Calculated properties

compound	space group	system	lab value	functional	remark	result
Na2CaV4O12	P4/nbm	-	-	r2SCAN+U	-	volume per atom 13.9 Å³/atom
Li9AgCd2	P-1	-	-	r2SCAN+rVV10	-	elongation of the crystal's equilibrium form 1.02; flatness of the Wulff construction 1.01; area-weighted mean surface energy from the Wulff construction 0.678 J/m²; E_f of a 5 nm nanoparticle -0.029 eV/atom; Wadell sphericity of the Wulff polyhedron 0.96
CaAs2P	#2	(1-10) facet	-	DFT (r2SCAN)	-	E_surf 0.54 J/m²
Y11NbF36	P1	-	-	DFT (r2SCAN)	the magnetic order is undecided	net magnetization 0.04 μ_B/atom
KNaBi2Ti4O12	Amm2	(011) surface	-	DFT (r2SCAN)	-	E_surf 0.94 J/m²
Sr16Ge7O28(PO4)	#1	-	-	r2SCANh	-	volume per atom 14.9 Å³/atom
PbSnTe2	#166	H in an interstitial position	-	r2SCAN+rVV10, against HSE06's band edges	-	ionisation energy of the defect's deepest level with respect to the closer band edge 0.31 eV; E_C − E_D 0.31 eV; acceptor ionization energy 0.35 eV; formation energy of interstitial H⁺ with the Fermi level at the valence band maximum 1.57 eV
ZnBe2Te3	Cc	-	-	hybrid DFT (HSE06)	-	calculated E_g^dir 3.11 eV; calculated E_g (with SOC) 2.45 eV
DyP	Fm-3m	-	density = 7.107 g/cm³ (X-ray)	DFT (r2SCAN)	-	calculated density 7.07 g/cm^3; decomposition energy (negative if stable) -272 meV atom⁻¹; total density of states (TDOS) at E_F 0.08 per eV per atom
TiF3	#15	-	-	r2SCAN+U	-	bulk modulus B 17 GPa
K7Ca8Bi8CdCl48	P-3	-	-	DFT (r2SCAN)	-	volume per atom 32.1 Å³/atom
La3Mg7In4	#71	-	-	r2SCAN+rVV10	-	modulus of rigidity (G) 26 GPa; modulus of elasticity in tension 67 GPa
AgIn2SbTe2	#119	-	-	DFT (r2SCAN)	-	ε_∞ (r2SCAN) 12.89
TlIn5Se7	P21/m	-	-	evGW0 from r2SCAN	-	E_g^dir (evGW₀) 1.03 eV
Y4HfN5	Immm	-	-	DFT (LDA)	-	calculated density 7.55 g/cm^3; decomposition energy (negative if stable) 20 meV atom⁻¹; total density of states (TDOS) at E_F 0.14 per eV per atom
FePd8	#139	(301) facet	-	PET-MAD, on structures that it relaxed and DFT didn't	on (301), C next to Fe, H to Fe and Pd	CH4 dissociation barrier starting from the gas-phase molecule, with energies and relaxed structures from a machine-learned interatomic potential 0.058 eV; energy barrier for CH4(ads) dissociation from a machine learning force field (MLFF), with structures optimised by the same model 0.34 eV; energy of the CH4 dissociation transition state, optimised and evaluated with a machine-learned interatomic potential 0.06 eV; MLIP energy of adjacent coadsorbed CH4 fragments (MLIP-relaxed structures) -0.33 eV